Simulation summary

compound; method; remark; minimum energy thermochemically required for the reaction at 0 K [eV]
the gas-phase dissociative ionization e⁻ + SiF3(OSiH3) → SiF3 + SiH3O⁺ (rearranged) + 2 e⁻; PBE0-D3(BJ)//ωB97X-D3(BJ); not checked against measurements; 12.19